{"compound": "Cd3SnP2S2", "space_group": "Pmc2_1", "method": "r2SCAN+rVV10", "V/N [Å^3/atom]": 25}
{"compound": "PtWO4", "space_group": "Cmm2", "method": "r2SCAN+rVV10", "V/N [Å^3/atom]": 14}
{"compound": "Na2B3C3", "space_group": "P-62m", "method": "DFT-r2SCAN", "V/N [Å^3/atom]": 10}
{"compound": "LiH3F4", "space_group": "R3", "method": "DFT-r2SCAN", "V/N [Å^3/atom]": 14}